| crystal | case | functional | remark | result |
|---|---|---|---|---|
| amorphous Ga-Zn oxide (Ga:Zn = 5:1) | O atom (of a hydroxyl; neighbours Ga at 1.89 Å (which has 4 O), Ga at 1.89 Å (4 O); H at 0.973 Å; 0.97 Å from the defect) at interstitial H (charge +1; as a hydroxyl; nearest metals Ga at 2.4 Å, Ga at 2.4 Å, Ga at 2.8 Å, Ga at 3.0 Å and Ga at 3.1 Å) | LAK with a full core hole on r2SCAN geometries | such values missed their lab check; a learned potential made the glass | defect-induced shift of the same atom's O K-edge onset 2.46 eV; centre-of-gravity shift of the O K-edge absorption spectrum with respect to the same atom in the defect-free cell 0.73 eV |
| amorphous InGaO_x (In/Ga = 3/1) | O atom (neighbours Ga at 1.83 Å (which has 5 O), Ga at 1.99 Å (6 O), In at 2.14 Å (5 O), In at 2.36 Å (5 O); 2.85 Å from the defect) at an O vacancy (charge 0; the missing O was bonded to 4 In; nearest metals In at 1.7 Å, In at 2.3 Å, In at 2.6 Å, In at 2.7 Å and Ga at 2.9 Å) | r2SCAN with a full core hole | such values missed their lab check; a learned potential made the glass; it may ionize in a larger cell | defect-induced shift of the same atom's O K-edge onset -0.49 eV; centre-of-gravity shift of the O K-edge absorption spectrum with respect to the same atom in the defect-free cell -0.12 eV |
| amorphous oxide with a metal composition of In:Ga:Zn = 2:1:2 | O atom (of a hydroxyl; neighbours Zn at 2.03 Å (which has 4 O), In at 2.15 Å (6 O), In at 2.29 Å (6 O); H at 1.011 Å; 1.01 Å from the defect) at interstitial H (charge +1; as a hydroxyl; nearest metals In at 2.6 Å, Zn at 2.7 Å, In at 2.7 Å, Ga at 2.7 Å and In at 3.0 Å) | LAK with a full core hole on r2SCAN geometries | such values missed their lab check; a learned potential made the glass | defect-induced shift of the same atom's O K-edge onset 2.09 eV; centre-of-gravity shift of the O K-edge absorption spectrum with respect to the same atom in the defect-free cell 1.08 eV |
| amorphous oxide with a metal composition of In:Ga:Zn = 1:3:6 | O atom (of those within 4 Å) whose 1s level changes most at an O vacancy (charge +2) | r2SCAN with a full core hole | such values missed their lab check; a learned potential made the glass; some sites aren't minima in HSE06; most sites include a lasting rearrangement of the glass | O K-edge onset shift relative to the same atom without the defect, averaged over the 3 sites bonded to 1 Ga and 2 Zn -0.51 eV; O K-edge onset shift relative to the same atom without the defect, averaged over the 6 sites bonded to 1 Ga and 3 Zn 0.10 eV; O K-edge XANES onset-energy shift relative to the defect-free host at the same atom, averaged over the 4 sites coordinated by 1 In, 1 Ga and 1 Zn -0.42 eV; O K-edge XANES onset-energy shift relative to the defect-free host at the same atom, averaged over the 7 sites coordinated by 1 In, 1 Ga and 2 Zn 0.01 eV; O K-edge onset shift relative to the same atom without the defect, averaged over the 3 sites bonded to 1 In and 3 Zn -0.04 eV; O K-edge XAS onset shift versus the same atom in the defect-free cell, averaged over 3 sites with 4 Zn neighbours 0.06 eV |
| amorphous GaZnO_x (Ga/Zn = 1/2) | hydroxyl's O at interstitial H (charge +1) | r2SCAN with half a core hole | such values missed their lab check; a learned potential made the glass; most sites include a lasting rearrangement of the glass | maximum signed shift among 27 sites of the O K-edge NEXAFS onset from that of the same atom in the defect-free cell 2.78 eV; 1σ width of the distribution of O K-edge absorption onset shifts over 27 sites 0.40 eV; O K-edge onset shift relative to the same atom without the defect, averaged over the 7 sites bonded to 1 Ga and 1 Zn 1.77 eV; O K-edge onset shift relative to the same atom without the defect, averaged over the 6 sites bonded to 1 Ga and 2 Zn 1.92 eV; O K-edge XAS onset shift versus the same atom in the defect-free cell, averaged over 3 sites with 2 Zn neighbours 2.02 eV; O K-edge XAS onset shift versus the same atom in the defect-free cell, averaged over 9 sites with 3 Zn neighbours 2.15 eV |
| amorphous InGaZnO4 with a low mass density of 5.24 g cm⁻³ | O atom (neighbours Zn at 1.81 Å (which has 3 O), Ga at 1.84 Å (4 O), In at 2.07 Å (4 O); 2.31 Å from the defect) at an O vacancy (charge +2; the missing O was bonded to 2 In and 2 Zn; nearest metals In at 2.4 Å, Zn at 2.4 Å, Zn at 2.5 Å, In at 2.7 Å and Ga at 3.4 Å) | r2SCAN with a full core hole | such values missed their lab check; a learned potential made the glass | defect-induced shift of the same atom's O K-edge onset 0.21 eV; centre-of-gravity shift of the O K-edge absorption spectrum with respect to the same atom in the defect-free cell -0.06 eV |
| amorphous oxide with a metal composition of In:Ga:Zn = 1:2:1 | O atom (neighbours In at 2.12 Å (which has 5 O), In at 2.18 Å (5 O), In at 2.19 Å (5 O), In at 2.23 Å (6 O); 2.71 Å from the defect) at an O vacancy (charge +2; the missing O was bonded to 2 In, 1 Ga and 1 Zn; nearest metals In at 2.3 Å, In at 2.5 Å, Ga at 2.5 Å, Zn at 2.5 Å and In at 3.3 Å) | r2SCAN with a full core hole | such values missed their lab check; a learned potential made the glass | defect-induced shift of the same atom's O K-edge onset -0.39 eV; centre-of-gravity shift of the O K-edge absorption spectrum with respect to the same atom in the defect-free cell -0.04 eV |
| amorphous InZnO_x (In/Zn = 5/1) | O atom (of a hydroxyl; neighbours In at 2.27 Å (which has 5 O), In at 2.39 Å (6 O), In at 2.43 Å (6 O); H at 0.976 Å; 0.98 Å from the defect) at interstitial H (charge +1; as a hydroxyl; nearest metals In at 2.4 Å, In at 2.5 Å, In at 2.6 Å, In at 2.8 Å and In at 3.3 Å) | r2SCAN with a full core hole | such values missed their lab check; a learned potential made the glass | defect-induced shift of the same atom's O K-edge onset 1.85 eV; centre-of-gravity shift of the O K-edge absorption spectrum with respect to the same atom in the defect-free cell 0.57 eV |
| amorphous InZnO_x (In/Zn = 2/1) | O atom (of a hydroxyl; neighbours Zn at 2.11 Å (which has 4 O), In at 2.35 Å (6 O), In at 2.44 Å (6 O); H at 0.972 Å; 0.97 Å from the defect) at interstitial H (charge +1; as a hydroxyl; nearest metals Zn at 2.4 Å, In at 2.8 Å, In at 2.8 Å, In at 2.9 Å and In at 3.2 Å) | LAK with a full core hole on r2SCAN geometries | such values missed their lab check; a learned potential made the glass | defect-induced shift of the same atom's O K-edge onset 1.86 eV; centre-of-gravity shift of the O K-edge absorption spectrum with respect to the same atom in the defect-free cell 0.87 eV |
| amorphous In-Ga oxide (In:Ga = 1:2) | O atom (of a hydroxyl; neighbours Ga at 1.96 Å (which has 5 O), In at 2.23 Å (6 O); H at 0.971 Å; 0.97 Å from the defect) at interstitial H (charge +1; as a hydroxyl; nearest metals Ga at 2.5 Å, Ga at 2.7 Å, Ga at 2.7 Å, In at 2.7 Å and Ga at 3.3 Å) | r2SCAN with half a core hole | such values missed their lab check; a learned potential made the glass | defect-induced shift of the same atom's O K-edge onset 1.65 eV; centre-of-gravity shift of the O K-edge absorption spectrum with respect to the same atom in the defect-free cell 1.00 eV |
| amorphous oxide with a metal composition of In:Ga:Zn = 2:2:1 | O atom (of a hydroxyl; neighbours Zn at 1.99 Å (which has 4 O), In at 2.12 Å (6 O), In at 2.55 Å (6 O); H at 0.985 Å; 0.98 Å from the defect) at interstitial H (charge +1; as a hydroxyl; nearest metals Zn at 2.5 Å, Zn at 2.7 Å, Ga at 2.8 Å, In at 2.8 Å and In at 2.9 Å) | r2SCAN with a full core hole | such values missed their lab check; a learned potential made the glass | defect-induced shift of the same atom's O K-edge onset 2.30 eV; centre-of-gravity shift of the O K-edge absorption spectrum with respect to the same atom in the defect-free cell 0.97 eV |
| amorphous InZnO_x (In/Zn = 1/5) | O atom (neighbours Zn at 1.89 Å (which has 3 O), Zn at 1.94 Å (4 O), Zn at 1.98 Å (4 O), Zn at 2.00 Å (4 O); 3.04 Å from the defect) at an O vacancy (charge +2; the missing O was bonded to 1 In and 3 Zn; nearest metals Zn at 2.4 Å, Zn at 2.5 Å, Zn at 2.7 Å, Zn at 3.1 Å and In at 3.1 Å) | LAK with a full core hole on r2SCAN geometries | such values missed their lab check; a learned potential made the glass; includes a lasting rearrangement of the glass | defect-induced shift of the same atom's O K-edge onset -0.15 eV; centre-of-gravity shift of the O K-edge absorption spectrum with respect to the same atom in the defect-free cell 0.18 eV |
| amorphous GaZnO_x (Ga/Zn = 2/1) | O atom (neighbours Ga at 1.79 Å (which has 4 O), Ga at 1.82 Å (4 O), Zn at 2.10 Å (5 O); 3.01 Å from the defect) at an O vacancy (charge +2; the missing O was bonded to 3 Ga; nearest metals Ga at 2.0 Å, Ga at 2.5 Å, Ga at 3.1 Å, Ga at 3.5 Å and Ga at 3.5 Å) | r2SCAN with a full core hole | such values missed their lab check; a learned potential made the glass | defect-induced shift of the same atom's O K-edge onset -0.19 eV; centre-of-gravity shift of the O K-edge absorption spectrum with respect to the same atom in the defect-free cell 0.03 eV |
| amorphous oxide with a metal composition of In:Ga:Zn = 2:1:3 | O atom (neighbours Ga at 1.86 Å (which has 4 O), Zn at 2.10 Å (4 O), Zn at 2.19 Å (4 O), In at 2.19 Å (5 O); 2.37 Å from the defect) at an O vacancy (charge 0; the missing O was bonded to 2 In, 1 Ga and 1 Zn; nearest metals In at 1.9 Å, In at 2.2 Å, Ga at 2.4 Å, Zn at 3.0 Å and Zn at 3.4 Å) | r2SCAN with half a core hole | such values missed their lab check; a learned potential made the glass; includes a lasting rearrangement of the glass | defect-induced shift of the same atom's O K-edge onset -0.74 eV; centre-of-gravity shift of the O K-edge absorption spectrum with respect to the same atom in the defect-free cell -0.46 eV |
| amorphous In-Ga-Zn oxide (In:Ga:Zn = 3:2:1) | O atom (neighbours Zn at 1.95 Å (which has 5 O), In at 2.02 Å (5 O), In at 2.34 Å (6 O); 1.89 Å from the defect) at an O vacancy (charge +2; the missing O was bonded to 3 In and 1 Ga; nearest metals In at 2.1 Å, In at 2.5 Å, In at 2.5 Å, Ga at 2.8 Å and Ga at 3.7 Å) | r2SCAN with half a core hole | such values missed their lab check; a learned potential made the glass | defect-induced shift of the same atom's O K-edge onset -1.76 eV; centre-of-gravity shift of the O K-edge absorption spectrum with respect to the same atom in the defect-free cell -0.87 eV |
| amorphous oxide with a metal composition of In:Ga:Zn = 3:1:2 | O atom (neighbours Zn at 1.98 Å (which has 4 O), Zn at 2.04 Å (4 O), In at 2.18 Å (5 O), In at 2.26 Å (5 O); 2.41 Å from the defect) at an O vacancy (charge +2; the missing O was bonded to 2 In and 1 Zn; nearest metals Zn at 2.2 Å, In at 2.6 Å, In at 2.6 Å, Zn at 2.9 Å and In at 3.1 Å) | r2SCAN with a full core hole | such values missed their lab check; a learned potential made the glass | defect-induced shift of the same atom's O K-edge onset 0.20 eV; centre-of-gravity shift of the O K-edge absorption spectrum with respect to the same atom in the defect-free cell -0.17 eV |
| amorphous oxide with a metal composition of In:Ga:Zn = 4:1:1 | O atom (of a hydroxyl; neighbours Ga at 1.93 Å (which has 5 O), In at 2.25 Å (6 O); H at 0.971 Å; 0.97 Å from the defect) at interstitial H (charge +1; as a hydroxyl; nearest metals Ga at 2.3 Å, Ga at 2.6 Å, In at 2.7 Å, Zn at 3.2 Å and In at 3.2 Å) | LAK with a full core hole on r2SCAN geometries | such values missed their lab check; a learned potential made the glass | defect-induced shift of the same atom's O K-edge onset 1.58 eV; centre-of-gravity shift of the O K-edge absorption spectrum with respect to the same atom in the defect-free cell 1.19 eV |
| amorphous In-Zn oxide (In:Zn = 1:2) | O atom (neighbours Zn at 1.99 Å (which has 4 O), Zn at 2.01 Å (4 O), Zn at 2.05 Å (4 O), In at 2.17 Å (5 O); 2.59 Å from the defect) at an O vacancy (charge +2; the missing O was bonded to 1 In and 3 Zn; nearest metals Zn at 1.9 Å, Zn at 2.3 Å, In at 2.3 Å, Zn at 2.6 Å and Zn at 2.9 Å) | r2SCAN with a full core hole | such values missed their lab check; a learned potential made the glass | defect-induced shift of the same atom's O K-edge onset 0.04 eV; centre-of-gravity shift of the O K-edge absorption spectrum with respect to the same atom in the defect-free cell -0.30 eV |